DFT results

Cu2InO4Sc (C2/m) was studied in DFT-PBEsol, where its Θ_D (elastic) equals 376.5 K.
Within HSEsol, CuIr2Ru (P4/mmm) is found to have a Θ_D (elastic) of 455.0 K.
Al2Ga4N3P3 (C222) was studied in MACE-MPA-0 (machine-learned potential), where its Θ_D (elastic) equals 422.7 K.
Al2As4BGa (Pmm2) was studied in GFN1-xTB (tight binding), where its Θ_D (elastic) equals 346.7 K.
Within DFT-HSE06, InLuOSe2 (P4/nmm) is found to have a Θ_D (elastic) of 249.9 K.
BeAg2SnS4 (I-4) was studied in DFT-PBEsol, where its Θ_D (elastic) equals 260.2 K.
Within MACE-MPA-0 (machine-learned potential), As3Ga3In2N2 (Imm2) (remark: doubtful: it relaxed to a cell whose proportions differ from the given one's by over 8%) is found to have a Θ_D (elastic) of 258.9 K.
Y5InN6 (P2/m) was studied in PET-MAD-S 1.6 (machine-learned potential), where its Θ_D (elastic) equals 550.8 K.
Na4CaSb2 (R-3m) was studied in DFT-PBEsol, where its Θ_D (elastic) equals 232.3 K.
Within DFT-PBEsol, BaSn3Te4 (Cmmm) is found to have a Θ_D (elastic) of 192.4 K.
KNaZn2P2 (P-3m1) was studied in DFT-PBEsol, where its Θ_D (elastic) equals 359.9 K.
Within DFT-PBEsol, IPtSr2 (P21/m) is found to have a Θ_D (elastic) of 170.7 K.
Al2CoNi2Rh3 (Fmmm) was studied in DFT-r2SCAN (remark: doubtful), where its Θ_D (elastic) equals 485.9 K.
CaCl4Pb (P4/mmm) was studied in optB88-vdW, where its Θ_D (elastic) equals 186.9 K.
CdB2PbO6 (R-3) was studied in DFT-PBEsol, where its Θ_D (elastic) equals 412.8 K.
Hg4Se3Te (Amm2) was studied in Stillinger-Weber (force field), where its Θ_D (elastic) equals 156.7 K.
Ta3VW4 (Cmmm) was studied in DFT-PBEsol, where its Θ_D (elastic) equals 273.6 K.
AsCd2P3Sn2 (C2) was studied in DFT (LDA), where its Θ_D (elastic) equals 280.4 K.
Within PET-OMat-S (machine-learned potential), AlGa3N2P2 (Amm2) is found to have a Θ_D (elastic) of 527.5 K.
Within DFT-PBEsol, CsLiO2Cl (Cm) is found to have a Θ_D (elastic) of 157.9 K.
Within DFT-HSE06, CuGa3Sb2Se2 (P-4m2) is found to have a Θ_D (elastic) of 270.3 K.
Within DFT-PBEsol, AgAu2Zn (P4/mmm) is found to have a Θ_D (elastic) of 175.1 K.
Within DFT-PBEsol, La2PtAu (R3m) is found to have a Θ_D (elastic) of 157.1 K.
CsLi2NaSe2 (P4mm) was studied in DFT-PBEsol, where its Θ_D (elastic) equals 183.1 K.